An O atom (bonded to 2 Ga and 1 Zn; 3.84 Å from the defect) at interstitial H (charge +1; as a hydroxyl; nearest metals Ga at 2.5 Å, Ga at 2.5 Å, Zn at 2.5 Å, Zn at 2.5 Å and Ga at 2.6 Å) in amorphous Ga-Zn-O with Ga:Zn = 5:1 was studied in r2SCAN (remark: not checked against measurements; a learned potential made the glass; includes a lasting rearrangement of the glass; without the cell's charged background, about 0.2 eV higher per unit of positive charge; with the core hole its sign may differ), where its initial-state O 1s core-level binding energy shift relative to the O average in the defect-free film equals -0.60 eV and its initial-state O 1s core-level shift (CLS) from the same atom's binding energy in the pristine structure equals -0.25 eV.

Within r2SCAN, Mn on Ti's site at the top of the slip by 1/2[1-10] on (110) in TiN (space group Fm-3m) (remark: not checked against measurements) is found to have an E$_{seg}$ at the site nearest the fault plane, negative for binding of -0.501 eV.

wurtzite Al$_{0.75}$Sc$_{0.25}$N doped with 8.33% B on the cation sites (0 GPa, Al$_{32}$Sc$_{12}$B$_4$N$_{48}$ quasirandom supercell, single configuration) was studied in r2SCAN+rVV10 (remark: not checked against measurements), where its a equals 3.206 Å and its c lattice parameter equals 4.957 Å.

an unsupported 6-cation-layer HfO$_2$ (001) slab cleaved from the monoclinic P21/c phase (surface substitution 3 O → 2 N, coverage 1 per 26 Å² on each side) was studied in r2SCAN+rVV10 (remark: not checked against measurements), where its avg. bond length (cation layer no. 1 from the surface, top/bottom avg.) equals 2.086 Å, its avg. bond length (cation layer no. 2 from the surface, top/bottom avg.) equals 2.122 Å and its avg. bond length (cation layer no. 3 from the surface, top/bottom avg.) equals 2.132 Å.

Within r2SCAN molecular dynamics, one impact of a neutral 25 eV Ar atom on pristine Si(100) in the p(2×2) asymmetric-dimer structure (incident along the normal, aimed at a point 0.1 Å from the middle of the widest gap between the top atoms, on a line that passes 2.00 Å from Si 1.4 Å below the top and 0.10 Å from Si 2.7 Å below the top, slab at 0 K, depths below the host's highest atom, negative above it) (remark: one trajectory, not a mean) is found to have a slab kinetic energy at 1.2 fs of 0.00 eV, a slab kinetic energy at 7.1 fs of 0.00 eV, a slab kinetic energy at 13 fs of 0.00 eV, a slab kinetic energy at 19 fs of 0.02 eV, a slab kinetic energy at 25.3 fs of 0.17 eV and a slab kinetic energy at 32.4 fs of 1.62 eV.

Within r2SCAN+rVV10, wurtzite-type GaN substituted with beryllium on 18.8% of the cation sites and compensating nitrogen vacancies on 6.25% of the nitrogen sites (0 GPa, Ga$_{39}$Be$_9$N$_{45}$ quasirandom supercell, single configuration) is found to have an average Bader charge of Ga of 1.65 e, an average Bader charge of Be of 1.72 e and an average Bader charge of N of -1.77 e.

Within PBEsol on rescaled r2SCAN geometries, B trapped at a vacancy in Ti (space group P63/mmc) (B next to 12 Ti, including the vacancy's formation, B taken from α-rhombohedral B) (remark: not checked against measurements) is found to have a heat of solution without zero-point correction of 0.67 eV.

the H-elimination step cyclo[C(CHCH)CHCHCHCH]* → cyclo[C(CHC)CHCHCHCH]* + H* on an Co(0001) slab was studied in harmonic transition-state theory on r2SCAN+rVV10//rev-vdW-DF2 (remark: the same calculation in rev-vdW-DF2 missed its lab check on barriers; its magnetic state may differ from rev-vdW-DF2's), where its lg(k$_{fwd}$/s⁻¹) at 200 °C equals 7.5, its lg(k$_{fwd}$/s⁻¹) at 300 °C equals 8.6, its lg(k$_{fwd}$/s⁻¹) at 400 °C equals 9.3 and its common logarithm of the rate constant of the back reaction in s⁻¹ per site, at 300 °C and unit coverages equals 8.5.

Within r2SCAN+rVV10, a 3-atom copper cluster supported on α-cristobalite SiO$_2$(101) with Si-H groups at a coverage of 4.9 nm⁻² (before reaction with the surface) (remark: this method missed its lab check; rests on an intact structure that is metastable against reacting with the surface; the flat form may be barely stable, or a saddle) is found to have an energy of the heaped or upright form less the flat-lying form of 0.22 eV.

the aqueous cleavage of the Ga-As bond of Ga(OH)2(H2O)-AsH2 (a cluster model of GaAs) by HCl (3 further explicit waters, etchant at 1 mol/L, its parts already together, direct path with no adduct) was studied in ωB97M-V/C-PCM//B3LYP-D4 (remark: this method missed its lab check; the change with temperature is unreliable; a lower path may exist; the metal has fewer neighbors than in many solids, so may react far more easily than its film; the metal may hold too few waters; ωB97M-V's barriers on metals are below measured ones), where its base-10 logarithm of the per-bond Eyring rate in s⁻¹ at 80 °C and a pre-associated etchant concentration of 1 mol L⁻¹ equals -2.4.

Within ωB97X-D3(BJ), the gas-phase abstraction TS connecting the reactants SiH$_3$N(CH$_3$)$_2$ + CH$_3$ to the products SiH$_2$N(CH$_3$)$_2$ + CH$_4$ (on the S = 1/2 spin surface) is found to have a length of the Si-H bond being cleaved of 1.62 Å, a Si–H Mayer BO (bond being broken) of 0.70, a C···H separation in the nascent bond of 1.60 Å and a BO_Mayer(C–H) of the forming bond of 0.30.

adsorption system of CH$_3$ on hydroxylated ZrO$_2$($\bar{1}$11) (monoclinic phase), 4.5 bridging OH nm^-2 (associative (non-dissociative) adsorption at 0.75 nm⁻²) was studied in r2SCAN+rVV10, where its Bader charge on the adsorbate (net, positive for electron loss) equals 0.02 e, its E$_{vac}$(after adsorption) − E$_{vac}$(before adsorption) equals -0.10 eV and its magnitude of the net Hirshfeld spin moment on the adsorbate equals 0.86 Bohr magnetons.

Within r2SCAN-D4//ωB97X-D3(BJ), the gas-phase ion-pair dissociation e⁻ + IrCl$_2$ → IrCl⁺ + Cl⁻ + e⁻ (remark: not checked against measurements) is found to have a thermochemical threshold E$_{th}$(0 K) of 9.66 eV.

Substitutional Sb on the N site at the (10$\bar{1}$0) IDB* in InN (space group P6$_3$mc, no. 186) (q = 0) was studied in r2SCAN (remark: not checked against measurements), where its E$_{seg}$ at the site nearest the fault plane, negative for binding equals 0.123 eV and its ΔE$_{seg}$ (most favorable site near the fault, negative = segregation favored) equals -0.024 eV.

Within harmonic transition-state theory on RPBE//rev-vdW-DF2, the surface reaction BH$_3$_ads → BH$_2$_ads + H_ads on Mo(110) with 8.0 × 10¹⁴ cm⁻² of preadsorbed O (simulation cell of 1.12 nm² in the surface plane) is found to have a common logarithm of the rate constant of the back reaction in s⁻¹ per site, at 300 °C and unit coverages of 9.8.

Within r2SCAN, a Si dangling bond (backed by three Si, a centre of the Pb family) near the interface of SiO2 on Si(001) (model 2) (1.2 Å into the Si from interface 2, total charge 0, reaction: Si-H + H2O → Si-OH + H2) (remark: one path at one site in one model; a route with other bond changes is lower; only H's modes are counted; not checked against measurements) is found to have a vibrational zero-point term in the forward activation barrier for ¹H of -0.151 eV, a zero-point vibrational energy (ZPVE) correction to the forward barrier height, deuterium case of -0.107 eV, a ZPVE correction to the reverse reaction barrier with H of -0.026 eV, a change in reverse barrier height due to zero-point energy, D case of -0.018 eV, a ZPE correction to ΔE$_{rxn}$ with ordinary hydrogen (protium) of -0.126 eV and a change in reaction energy due to zero-point energy, deuterated of -0.089 eV.

Within HSE06 on r2SCAN geometries, an In atom (neighbours O at 2.09, 2.09, 2.10 and 2.14 Å; nearest metal In at 3.01 Å; 2.12 Å from the defect) at an O vacancy (charge +1; the missing O was bonded to 4 In; nearest metals In at 1.9 Å, In at 2.1 Å, In at 2.1 Å, In at 2.5 Å and Zn at 3.2 Å) in amorphous In-Ga-Zn-O (In:Ga:Zn = 5:1:3) (remark: not checked against measurements; a learned potential made the glass; the structure isn't a minimum in HSE06; it may ionize in a larger cell; this method's Ga and In couplings were 30 to 70% too small in two measured radicals; the isotropic part lacks core polarization; this form is never the stable one in HSE06) is found to have an isotropic hyperfine constant A$_{iso}$ of ¹¹⁵In of 645 MHz, an A$_{min}$(¹¹⁵In) (hyperfine principal value of smallest magnitude) of 608 MHz, a principal hyperfine parameter A$_{ii}$ of ¹¹⁵In (second largest in magnitude) of 609 MHz and a strongest principal hyperfine coupling to the indium-115 nucleus of 716 MHz.

the bond scission of adsorbed CH$_3$C(CH)OH that gives CH$_3$C(CH)O* and H* on iridium (211) was studied in harmonic transition-state theory on rev-vdW-DF2 (remark: this method missed its lab check on barriers; the barrier may be too low, as DFT didn't follow the whole path), where its lg(k$_{fwd}$/s⁻¹) at 200 °C equals 9.4, its lg(k$_{fwd}$/s⁻¹) at 300 °C equals 10.1, its lg(k$_{fwd}$/s⁻¹) at 400 °C equals 10.6 and its common logarithm of the rate constant of the back reaction in s⁻¹ per site, at 300 °C and unit coverages equals 3.8.

the gas-phase reaction BiH2(NEt2) → BiH2(NHEt) + C2H4 was studied in ωB97M(2)//PBE0-D3(BJ) (remark: not checked against measurements), where its enthalpy of activation at 298 K (one step) equals 246.5 kJ mol⁻¹.

An Al–vacancy defect pair ($\mathrm{Al_{Ga}}$–$\mathrm{V_{Ga}}$) in alpha-GaN (charge 0, spin 3/2, about Cs symmetry, nucleus: N with 3 Ga at 1.92 to 1.93 Å, with the most spin, mean of 2 alike) was studied in PBEsol on HSE06 geometries, where its ¹⁴N isotropic hyperfine coupling constant equals 8.38 MHz, its ¹⁴N dipolar HFCC A$_{dip}$ (A∥ = A$_{iso}$ + 2A_dip) equals 8.92 MHz, its quadrupolar coupling constant C$_Q$ for nitrogen-14 equals 2.16 MHz and its local spin population from Voronoi analysis equals 0.600 electrons.

the Cl-for-O substitution in amorphous Ga-Zn oxide with 2 Ga to every 1 Zn (site: O, original coordination: 2 Ga (1.84, 1.88 Å) + 1 Zn (1.96 Å), Fermi level: CBM, reference states: ½Cl$_2$ and ½O$_2$) was studied in HISS (remark: a learned potential made the glass; not checked against measurements; one site in one model; includes a lasting rearrangement of the glass), where its energy of formation for charge state -1 equals 2.92 eV.

gaseous Hf(NMe2)4⁺ (doublet, cation of: tetrakis(dimethylamido)hafnium (TDMAH)) was studied in ωB97X-D3(BJ), where its minimum Hf–N distance between central atom and ligand equals 2.007 Å, its longest centre–ligand distance r$_{max}$(Hf–N) equals 2.259 Å, its θ$_{min}$(N–Hf–N) equals 102 degrees and its max. bond angle N-Hf-N equals 115 degrees.

the appearance of W⁺ from gas-phase WCl under electron impact (co-products: Cl + 2 e⁻) was studied in PBE0-D3(BJ)//ωB97X-D3(BJ) (remark: not checked against measurements; includes a large, rough spin-orbit shift), where its thermochemical threshold E$_{th}$(0 K) equals 12.00 eV.

an AB-type thermal ALD process for NiSi$_2$ (A = Ni(acac)2, B = SiH$_4$) on NiSi$_2$(111) with Si termination (doses: 10 Pa for 2 s then 100 Pa for 10 s, with 5 s purges, acac: acetylacetonate) was studied in a mean-field microkinetic model on RPBE//rev-vdW-DF2 (worse than guessing on published processes) (remark: this model missed its lab check; the model has no sink for the precursor's carbon, so any that stays limits growth; saturation is unsure, as dense layers rebuild the surface; no growth of NiSi2; that may be false, as this functional puts deposition too far uphill), where its net growth per cycle (GPC) of Ni at 400 °C equals 0.00 atoms/nm² and its net growth per cycle (GPC) of Si at 400 °C equals 0.00 atoms/nm².

The reaction NH3(g) + CH3* → NH2* + CH4(g) (exchange with a surface group; the molecule's H atom bonds to the surface group's C atom, and the rest of the molecule stays on the surface) at a surface Ga atom on otherwise clean Al$_{0.5}$Ga$_{0.5}$N(10$\bar{1}$0) surface (neighbouring N capped by H, 1.27 nm² simulation cell) was studied in r2SCAN+rVV10 (remark: one random arrangement of the alloy; the saddle covers only a later part of the step), where its transition-state interatomic distance of the H–C bond made in the reaction equals 1.32 Å, its R(N-H) in the transition-state geometry, bond broken equals 1.45 Å, its R(Ga-C) in the transition-state geometry, bond broken equals 3.83 Å and its minimum possible magnitude of the imaginary frequency at the saddle point equals 1087 cm⁻¹.

Within LDA, the polar Pca2₁ phase of Hf$_{0.5}$Zr$_{0.5}$O$_2$ with 3.12 cat.% Mg and compensating vacancies on 1.56% of O sites ((001) film, -2% epitaxial strain, one Zr$_{16}$Hf$_{15}$MgO$_{63}$ SQS supercell) (remark: not checked against measurements) is found to have a mean static k value at fixed strain of 21.9, an out-of-plane static dielectric constant at fixed strain of 24.2, a one third of the trace of the optical dielectric tensor of 5.27, a static dielectric tensor component ε$_{11}$ at fixed strain, with 1 along the long axis a of 18.8, a low-frequency dielectric constant along [010], clamped cell of 22.7 and a κ along the polar axis c (static, fixed strain) of 24.2.

An In atom (bonded to 6 O; 3.53 Å from the defect) at interstitial H (charge -1; as H on metal; nearest metals Ga at 1.6 Å, Ga at 2.2 Å, In at 2.2 Å, Ga at 2.8 Å and Zn at 3.0 Å) in amorphous InGaZnO$_4$ cooled from the melt at 270 K/ps was studied in LAK on r2SCAN geometries (remark: such values missed their lab check, which had only other elements; a learned potential made the glass; usually not the lowest form at this charge), where its ¹¹⁵In nuclear quadrupole coupling constant (C_Q) equals 226 MHz.

Within a collision-limit estimate on ωB97M(2)//PBE0-D3(BJ), the gas-phase reaction WBr5 → WBr4 + Br (remark: not checked against measurements; spin-orbit coupling is treated only roughly) is found to have a common logarithm of an upper bound on the high-pressure-limit rate constant in s⁻¹ at 200 °C of -5.8, a common logarithm of an upper bound on the high-pressure-limit rate constant in s⁻¹ at 300 °C of -2.0 and a common logarithm of an upper bound on the high-pressure-limit rate constant in s⁻¹ at 400 °C of 0.7.

Within HSE06, wurtzite GaN with Sr on 25% of the cation sites and Hf on 25% of the cation sites (stress-free, one quasi-random Ga24Sr12Hf12N48 cell) (remark: not checked against measurements) is found to have a thickness-mode electromechanical coupling coefficient kt² of 9.7 %.

the gas-phase reaction AlClF2 → AlClF + F was studied in r2SCAN+rVV10//PBE0-D3(BJ) (remark: not checked against measurements), where its molar enthalpy of reaction at 298 K equals 634.0 kJ mol⁻¹.

the O vacancy in Ru(0001)/a-SiO$_2$/Ru(0001) with Δn_O = +1.1 nm⁻² (1.8 angstrom from the electrode's outer atomic plane at interface no. 2, bonding partners 2 Ru and 1 Si, 10.5×10¹³ per square centimetre) was studied in HSE06 (remark: one site in one model; run without spin; only its sign was checked against measurements), where its change in the barrier to electrons at the gate electrode (positive when the effective work function goes up) equals 0.34 eV.

gaseous BH2(SiMe3)⁻ (doublet, anion of: (trimethylsilyl)borane) was studied in ωB97X-D3(BJ), where its distance from the boron centre to a ligand hydrogen atom equals 1.218 Å, its d(B–Si) equals 1.963 Å, its θ_H-B-H equals 118 degrees and its bond angle ∠(H–B–Si) equals 121 degrees.